First-principles data

An In atom (neighbours O at 2.08, 2.10, 2.13, 2.14 and 2.25 Å; nearest metal In at 3.24 Å; 2.37 Å from the defect) at an O vacancy (charge +1; the missing O was bonded to 1 In, 2 Ga and 1 Zn; nearest metals Ga at 2.0 Å, In at 2.4 Å, Ga at 2.5 Å, Ga at 2.8 Å and Zn at 2.9 Å) in InGaZnO4 (amorphous) was studied in r²SCAN (remark: a learned potential made the glass; it may ionize in a larger cell; this form is never the stable one in HSE06), where its net s spin on the atom (in its PAW sphere) equals 0.003 electrons, its net p spin on the atom (in its PAW sphere) equals 0.004 electrons and its net d spin on the atom (in its PAW sphere) equals 0.004 electrons.